DFT results

the HfIr3 (100) (Pm-3m)/TiN (100) (Fm-3m) interface was studied in r2SCAN+rVV10, where its separation work equals 3.23 J m⁻², its minimum interfacial distance equals 2.14 Å and its V_CPD equals 2.34 eV.
the Ca2ZnN2 (001) (I4/mmm)/SnO2 (100) (P4_2/mnm) heterointerface was studied in r2SCAN+rVV10 with HSE06 band edges, where its valence band offset of Ca2ZnN2 with respect to SnO2 equals 3.24 eV and its conduction band offset of Ca2ZnN2 with respect to SnO2 equals 1.99 eV.
the CaSe (100) (Fm-3m)/TiO2 (100) (P4_2/mnm) interface was studied in r2SCAN+rVV10, where its separation work equals 0.369 J m⁻², its minimum interfacial distance equals 2.42 Å and its potential step due to the interface dipole equals -0.443 eV.
Within r2SCAN+rVV10, Fm-3m ScS(100) on Fm-3m ScAs(100) is found to have a separation work of 0.772 J m⁻², a minimum interfacial distance of 2.86 Å and a V_CPD of -1.50 eV.